When β-MoB (space group Cmcm) (+0.8% biaxial strain in the (001) plane) is calculated with PBEsol+DMFT, the largest long-lived d-shell local moment in the paramagnetic state is 0.048 μ_B, the largest instantaneous d-electron local moment is 1.720 μ_B and the QP mass enhancement is 1.089.
We ran PBEsol+DMFT on hexagonal intermetallic Hf2TiMnAl3 (space group P6mm) (+1% uniaxial strain along [11-20]) and found that its largest long-lived d-shell local moment in the paramagnetic state is 2.067 μ_B and its largest instantaneous d-electron local moment is 2.792 μ_B.
When tetragonal hafnium tantalum niobium germanide HfTaNb2Ge2 (space group I4mm) is calculated with PBEsol+DMFT, the largest long-lived d-shell local moment in the paramagnetic state is 0.079 μ_B, the largest instantaneous d-electron local moment is 1.696 μ_B and the QP mass enhancement is 1.037.
We ran PBEsol+DMFT on Nb2W3 (space group R-3m) and found that its largest long-lived d-shell local moment in the paramagnetic state is 0.059 μ_B, its largest instantaneous d-electron local moment is 1.705 μ_B and its QP mass enhancement is 1.037.
When Ca2Ni3As (space group R-3m) (on the lattice of Ca2Rh3As) is calculated with PBEsol+DMFT, the largest long-lived d-shell local moment in the paramagnetic state is 0.081 μ_B, the largest instantaneous d-electron local moment is 0.944 μ_B and the QP mass enhancement is 1.291.
When CaMnSn (space group P4/nmm) is calculated with PBEsol+DMFT (remark: not the ground state), the largest long-lived d-shell local moment in the paramagnetic state is 3.759 μ_B and the largest instantaneous d-electron local moment is 3.853 μ_B.
When cubic intermetallic HfCo3 (space group Pm-3m) is calculated with PBEsol+DMFT, the largest long-lived d-shell local moment in the paramagnetic state is 0.417 μ_B, the largest instantaneous d-electron local moment is 1.478 μ_B and the QP mass enhancement is 1.778.
When ZrV4W (space group F-43m) (at 9 GPa) is calculated with PBEsol+DMFT, the largest long-lived d-shell local moment in the paramagnetic state is 0.199 μ_B, the largest instantaneous d-electron local moment is 1.862 μ_B and the QP mass enhancement is 1.177.
When rhombohedral barium nickel germanide Ba2NiGe (space group R3m) (on the lattice of Ba2PdGe) is calculated with PBEsol+DMFT, the largest long-lived d-shell local moment in the paramagnetic state is 0.114 μ_B, the largest instantaneous d-electron local moment is 0.937 μ_B and the QP mass enhancement is 1.175.
We ran PBEsol+DMFT on rhombohedral vanadium selenide VSe2 (space group R3m) (at 2 GPa) and found that its largest long-lived d-shell local moment in the paramagnetic state is 0.551 μ_B, its largest instantaneous d-electron local moment is 1.867 μ_B and its QP mass enhancement is 1.565.
When cubic intermetallic PtPdNi4 (space group F-43m) is calculated with PBEsol+DMFT, the largest long-lived d-shell local moment in the paramagnetic state is 0.544 μ_B, the largest instantaneous d-electron local moment is 1.043 μ_B and the QP mass enhancement is 2.820.
We ran PBEsol+DMFT on tetragonal copper niobium antimonide CuNb2Sb3 (space group P-4m2) (+1.5% uniaxial strain along [001]) and found that its largest long-lived d-shell local moment in the paramagnetic state is 0.180 μ_B, its largest instantaneous d-electron local moment is 1.770 μ_B and its QP mass enhancement is 1.135.
When cubic barium titanium manganese oxide Ba2TiMnO6 (space group Fm-3m) is calculated with PBEsol+DMFT (remark: not the ground state), the largest long-lived d-shell local moment in the paramagnetic state is 2.962 μ_B and the largest instantaneous d-electron local moment is 3.169 μ_B.
We ran PBEsol+DMFT on B19 MoRh and found that its largest long-lived d-shell local moment in the paramagnetic state is 0.087 μ_B, its largest instantaneous d-electron local moment is 1.787 μ_B and its QP mass enhancement is 1.136.
When tetragonal barium lanthanum ruthenium oxide BaLaRuO4 (space group I4mm) is calculated with PBEsol+DMFT, the largest long-lived d-shell local moment in the paramagnetic state is 0.569 μ_B, the largest instantaneous d-electron local moment is 1.373 μ_B and the QP mass enhancement is 1.910.
We ran PBEsol+DMFT on monoclinic Cl2 H4 O2 V1 (space group C2/m) (remark: not the ground state) and found that its largest long-lived d-shell local moment in the paramagnetic state is 2.959 μ_B and its largest instantaneous d-electron local moment is 3.033 μ_B.
We ran PBEsol+DMFT on PdTe2 (space group Pnnm) and found that its largest long-lived d-shell local moment in the paramagnetic state is 0.039 μ_B, its largest instantaneous d-electron local moment is 0.787 μ_B and its QP mass enhancement is 1.034.
We ran PBEsol+DMFT on trigonal C4 Si1 Ta1 Ti2 (space group P3m1) and found that its largest long-lived d-shell local moment in the paramagnetic state is 0.093 μ_B, its largest instantaneous d-electron local moment is 1.474 μ_B and its QP mass enhancement is 1.037.
We ran PBEsol+DMFT on orthorhombic cobalt boride CoB (space group Cmcm) and found that its largest long-lived d-shell local moment in the paramagnetic state is 0.098 μ_B, its largest instantaneous d-electron local moment is 1.410 μ_B and its QP mass enhancement is 1.310.
We ran PBEsol+DMFT on monoclinic titanium tantalum carbide TiTa2C3 (space group C2/m) and found that its largest long-lived d-shell local moment in the paramagnetic state is 0.055 μ_B, its largest instantaneous d-electron local moment is 1.506 μ_B and its QP mass enhancement is 1.034.
When AuPd2Sn (space group P3m1) is calculated with PBEsol+DMFT, the largest long-lived d-shell local moment in the paramagnetic state is 0.016 μ_B, the largest instantaneous d-electron local moment is 0.641 μ_B and the QP mass enhancement is 1.029.
We ran PBEsol+DMFT on tetragonal intermetallic Hf3Ru2Pd (space group P4/mmm) and found that its largest long-lived d-shell local moment in the paramagnetic state is 0.035 μ_B, its largest instantaneous d-electron local moment is 1.464 μ_B and its QP mass enhancement is 1.038.
We ran PBEsol+DMFT on cubic cobalt gallium germanide Co2GaGe (space group Fm-3m) (+4.5% biaxial strain in the (001) plane) and found that its largest long-lived d-shell local moment in the paramagnetic state is 0.327 μ_B, its largest instantaneous d-electron local moment is 1.396 μ_B and its QP mass enhancement is 1.638.
When D019 Fe3Sn (-1% uniaxial strain along [1-100]) is calculated with PBEsol+DMFT, the largest long-lived d-shell local moment in the paramagnetic state is 1.922 μ_B and the largest instantaneous d-electron local moment is 2.396 μ_B.